Calculations on MgZn2O3 (I-4m2) (uniaxial strain ε = +1.5% along [001]) with RPBE+D3 yield an average electron effective mass of 0.23 m₀.
With mBJ, we obtain for smithsonite (ZnCO3) (R-3c) an average electron effective mass of 0.89 m₀.
Calculations on GaSbBP3 (P3m1) with PBEsol yield a computed band gap of 0.00 eV.
With PBEsol, we obtain for anti-CdI2-type Ag2O (remark: doubtful) an intrinsic resistivity at 300 K of 35.1 μΩ·cm.